Ba2LaNdN2 [P4mm] by MACE-MPA-0 (machine-learned potential) (remark: doubtful: the cell and its end members may not have kept one structure) -> excess enthalpy over a mechanical mixture of P4/nmm BaLaN and P4/nmm BaNdN 1.543 meV atom⁻¹
Ba4LaNd3N4 [I4mm] by PBEsol (remark: doubtful: the cell and its end members may not have kept one structure) -> excess enthalpy over a mechanical mixture of P4/nmm BaLaN and P4/nmm BaNdN 1.366 meV atom⁻¹